Simulation summary

Compound  Case  Functional  Remark  Result
amorphous Ga-Zn mixed oxide with a molar Ga-to-Zn ratio of 1:5  Zn atom (bonded to 4 O; to 3 O without the defect; 2.40 Å from the defect) at interstitial H (charge -1; as a hydroxyl; nearest metals Zn at 2.4 Å, Zn at 2.4 Å, Zn at 2.6 Å, Zn at 2.6 Å and Zn at 3.3 Å)  LAK on r2SCAN geometries  such values missed their lab check; a learned potential made the glass; it may ionize in a larger cell; metals trap two of the electrons, and in HSE06 such forms are almost never as stable as charge +1; includes a lasting rearrangement of the glass  quadrupole coupling C_Q of ⁶⁷Zn 26.5 MHz
glassy InGaZnO4  Zn atom (bonded to 4 O; 3.98 Å from the defect) at an O vacancy holding one H (charge +1; as H on metal; the missing O was bonded to 1 In, 1 Ga and 2 Zn; nearest metals Ga at 2.0 Å, Zn at 2.2 Å, Zn at 2.4 Å, In at 3.0 Å and Ga at 3.1 Å)  LAK on r2SCAN geometries  such values missed their lab check; a learned potential made the glass  quadrupole coupling C_Q of ⁶⁷Zn 16.6 MHz
amorphous InGaZnO_x (In/Ga/Zn molar ratio 1/1/4)  Zn atom (bonded to 3 O; to 4 O without the defect; 1.52 Å from the defect) at an O vacancy (charge 0; the missing O was bonded to 1 Ga and 3 Zn; nearest metals Zn at 1.5 Å, Ga at 1.6 Å, Zn at 2.2 Å, Zn at 2.6 Å and Zn at 2.8 Å)  LAK on r2SCAN geometries  such values missed their lab check; a learned potential made the glass; includes a lasting rearrangement of the glass  quadrupole coupling C_Q of ⁶⁷Zn 25.3 MHz
amorphous InGaZnO_x (In/Ga/Zn molar ratio 2/2/1)  Zn atom (bonded to 4 O at 1.99 to 2.10 Å), defect-free, quenched sample 5  HSE06 on r2SCAN geometries  such values missed their lab check; a learned potential made the glass  quadrupole coupling C_Q of ⁶⁷Zn -15.2 MHz
amorphous In-Zn mixed oxide with a molar In-to-Zn ratio of 5:1  Zn atom (bonded to 4 O at 1.92 to 2.05 Å), defect-free, quenched sample 1  r2SCAN  such values missed their lab check; a learned potential made the glass  quadrupole coupling C_Q of ⁶⁷Zn 19.9 MHz; field-gradient asymmetry η 0.74
amorphous In-Ga-Zn oxide (In:Ga:Zn = 5:1:6)  Zn atom (bonded to 4 O at 1.91 to 2.18 Å), defect-free, quenched sample 1  r2SCAN  such values missed their lab check; a learned potential made the glass; the sign means little, as η is near 1  quadrupole coupling C_Q of ⁶⁷Zn -22.9 MHz; field-gradient asymmetry η 0.95
amorphous In-Zn mixed oxide with a molar In-to-Zn ratio of 1:2  Zn atom (bonded to 5 O; 3.74 Å from the defect) at an O vacancy holding one H (charge +1; as H on metal; the missing O was bonded to 2 In and 2 Zn; nearest metals Zn at 1.9 Å, In at 2.1 Å, In at 2.3 Å, Zn at 2.9 Å and Zn at 3.5 Å)  LAK on r2SCAN geometries  such values missed their lab check; a learned potential made the glass  quadrupole coupling C_Q of ⁶⁷Zn 21.2 MHz
amorphous InGaZnO_x (In/Ga/Zn molar ratio 1/3/6)  Zn atom (bonded to 4 O; 3.86 Å from the defect) at an O vacancy holding two H (charge 0; as two H on metals; the missing O was bonded to 1 Ga and 3 Zn; nearest metals Zn at 2.0 Å, Zn at 2.1 Å, Ga at 2.6 Å, Zn at 2.8 Å and Zn at 3.3 Å)  r2SCAN  such values missed their lab check; a learned potential made the glass; the sign means little, as η is near 1  quadrupole coupling C_Q of ⁶⁷Zn -28.7 MHz; field-gradient asymmetry η 0.93